DFT-PBEsol predicts that GB diffusion of self-interstitial Al in CsCl-type RhAl along the symmetric Σ5 (310) boundary with tilt axis [001] (remark: not checked against measurements) has an E_seg relative to the same defect in bulk RhAl (negative = bound) of -7.36 eV.